Gd₄BCl₅ (C2/m, No. 12) was studied in r2SCAN+rVV10, where its magnetic moment per atom equals 0.0 Bohr magnetons per atom.